Calculated properties

[rev-vdW-DF2] oxygen-assisted abstraction Mo(CH2CHCHCH2)3* + O* → Mo(CH2CHCHCH2)2(CH2CHCCH2)* + OH* on Mo(110) precovered with 9.1 O per nm², surface cell area 1.75 nm² (remark: this method missed its lab check on clean surfaces' barriers): reaction barrier referenced to the separately adsorbed reactants = 1.41 eV
[optB88-vdW//rev-vdW-DF2] the reaction CH2C(O)CHC(O)O* + O* → CHC(O)CHC(O)O* + OH* on Rh(100) (remark: the same calculation in rev-vdW-DF2 missed its lab check): reaction barrier referenced to the separately adsorbed reactants = 1.38 eV